DFT results

The reaction (O)2ZrCl2* + H2O → (O)2ZrCl(OH)* + HCl (co-reactant's ligand exchange; following O-H* + ZrCl4 → O-ZrCl3* + HCl and then O-H* + O-ZrCl3* → (O)2ZrCl2* + HCl; the grafted Zr is bonded to two O and one OH of the surface) on amorphous SiO₂ with a surface OH density of 4.1 nm⁻² (1.45 nm² supercell) was studied in r²SCAN+rVV10 (remark: this method missed its lab check on barriers; one patch of a glass that a learned potential made), where its activation barrier (from the adsorbed state) equals 0.90 eV, its transition-state energy (relative to the separated reactants) equals -0.20 eV, its reverse barrier (from the adsorbed products) equals 0.00 eV and its overall barrier (largest rise from any state to a later one, desorption included) equals 1.50 eV.